Compound & System & Theory & Remark & Oxygen-17 quadrupolar coupling C_Q [MHz] \\
\hline
low-density a-InGaZnO$_4$ (ρ = 5.24 g/cm³) & O atom (bonded to 1 In and 2 Ga at 1.86 to 2.17 Å), undefected host, quenched structure no. 6 & HSE06 on r²SCAN geometries & such values missed their lab check; a learned potential made the glass & 4.77 \\